Simulation summary

| crystal | space group | system | theory | δ(Ir) relative to metallic Ir [mm/s] |
|---|---|---|---|---|
| Ac4Ir2Se | R-3m | 193Ir Mössbauer spectrum | r²SCAN+rVV10 | 3.32 |
| La2Mg4IrAg | Amm2 | 193Ir Mössbauer spectrum | DFT-r2SCAN | 1.48 |
| SrZrTaIr2 | I-4m2 | 193Ir Mössbauer spectrum | DFT-r2SCAN | 2.74 |
| CaNi2Ir3 | P6/mmm | 193Ir Mössbauer spectrum | DFT-r2SCAN | 1.50 |